First-principles data

With HSE, we obtain for ordered Sn0.25Ge0.75S2 [P-4] a calculated band gap of 3.4 eV.
With GGA-PBEsol, we obtain for Pd2Cu [I4/mmm] (lattice fixed to that of Au2Cu) a resistivity times mean free path, ρλ (in the basal plane) of 7.099 10⁻¹⁶ Ω m² and a resistivity times mean free path, ρλ (along c) of 8.908 10⁻¹⁶ Ω m².
Calculations on Sr2Br3Cl [P-4m2] with GGA-PBEsol yield a birefringence (extraordinary less ordinary index) of -0.001.
Calculations on Zr3V2Zn [P4/mmm] with r²SCAN+D3(BJ)-ATM (remark: not the ground state; doubtful) yield a volume of 18 Å³/atom.
Calculations on ScLuTe3 [Cmc2_1] with rVV10 (remark: without LO-TO splitting) yield a highest zone-center phonon of 221 cm-1.
With HSE, we obtain for PdNiO2 [R-3m] (+1% (0001) biaxial strain) (remark: without LO-TO splitting) a highest zone-center phonon of 643 cm-1.
Calculations on ordered Zr0.25Ti0.75S2 [R-3m] with r²SCAN+rVV10 (remark: doubtful: the gap is so narrow that the bands may be inverted) yield an electron effective mass of 0.53 m_e.
With DFT-LDA, we obtain for Ti2TaVC4 [R-3m] (remark: doubtful: it includes the strain energy of another functional's geometry) a formation energy of -0.8 eV/atom.